Computed values

Cr1 Rb1 Se2(11-20) in R3m (7.6 Å thick) was studied in BLYP, where its net spin moment equals 0.75 Bohr magnetons per atom.
Within DFT (PBEsol), Co2 Ga5 Hf1 in I4/mmm is found to have a net spin moment of 0.03 Bohr magnetons per atom.